DFT results

compound & system & method & remark & result \\
\hline
bare copper(111) & reaction Mo(cht)(CO)3 → Mo(cht)(CO)2* + CO* (Mo(cht)(CO)3 = tricarbonyl(cycloheptatriene)molybdenum), 10 Pa gas pressure, 0.88 nm² cell & transition-state theory on optB88-vdW//r2SCAN+rVV10 & r2SCAN+rVV10 missed its lab check on sticking probabilities; a higher saddle may lie on the way; the adsorbed molecule has a nearly broken bond & base-10 logarithm of the unimolecular rate constant from the adsorbed state in s⁻¹ at 250 °C 8.9 \\
amorphous In-Ga oxide (In:Ga = 1:1) & O atom (bonded to 3 In and 1 Ga at 1.85 to 2.40 Å), defect-free, quenched sample 4 & r2SCAN with semicore states & such values missed their lab check; a learned potential made the glass & NQCC C_Q for ¹⁷O 2.96 MHz \\
Si$_{0.5}$Ge$_{0.5}$(100)(2×1) with two H per dimer (one on each atom) & etch step (*Ge)2(*SiH)Ge(OH) + H2O(g) → (*Ge)(*SiH)Ge(OH)2 + *GeH (H2O breaking the Ge-Ge back bond), cell area 1.22 nm² & RPBE//r2SCAN+rVV10 & not checked against measurements; one random arrangement of the alloy & reactant adsorption energy (negative if bound) -0.03 eV; E(product) − E(separated reactants) 0.79 eV \\
Ru(CH3C(O)CHC(CH2)O)(acac)(CO)2 adsorbed on Ru(0001) precovered with 15.7 Si per nm² & 1.59 nm² cell, acac: acetylacetonate & RPBE//rev-vdW-DF2 & the same calculation in rev-vdW-DF2 missed its lab check on clean surfaces; an adsorbed state may be short-lived; the search may have missed a lower arrangement of the layer & E$_{form}$ using solid Ru and CH$_{4}$, H$_{2}$O and H$_{2}$ gases as references 16.70 eV; change in adsorbate binding energy from the clean surface (positive = weakened, negative = strengthened) 0.02 eV \\
decomposition of surface-bound W(CH$_{3}$) to surface-bound W(CH$_{2}$) and hydrogen adatom on W(110) & - & rev-vdW-DF2 & this method puts whole depositions too far uphill & surface reaction energy ΔE, each adsorbate in its own cell -0.41 eV \\
Sn on pristine free-standing 1L h-BN (single atom) & - & r2SCAN+rVV10 & this method missed its lab check & −ΔE$_{ads}$ at the most stable site, relative to the free atom 0.56 eV; E$_{TS}$ − E$_{free}$ atom for penetration through the sheet 8.25 eV; most favourable site energy per Sn atom relative to bulk Sn 2.84 eV; ΔE$_{TS}$ for passing through the sheet (ref. bulk Sn) 11.64 eV \\
Mo((CH3)3CN)2(N(CH3)2)2 adsorbed on Mo/Si-terminated tetragonal MoSi2(110) & - & r2SCAN+rVV10//rev-vdW-DF2 & the same calculation in rev-vdW-DF2 missed its lab check & ΔE$_{ads}$ (negative for stable adsorption) -3.31 eV; E$_{form}$ using solid Mo and CH$_{4}$, NH$_{3}$ and H$_{2}$ gases as references 8.69 eV \\
wurtzite zinc monoxide & Al at the Zn position (Al$_{Zn}$), q = +1, defect density 1×10²⁰ cm⁻³, without phonon-carrier scattering & PBEsol (partly with r2SCAN force constants) + T-matrix and Boltzmann transport & the same calculation in r2SCAN missed its lab check on dopants that give free carriers; the defect's scattering is probably a little low & average inverse phonon lifetime due to defects at 1.5 THz 1.2 ns⁻¹; average inverse phonon lifetime due to defects at 2 THz 3.4 ns⁻¹; average inverse phonon lifetime due to defects at 3 THz 22 ns⁻¹; average inverse phonon lifetime due to defects at 4 THz 41 ns⁻¹ \\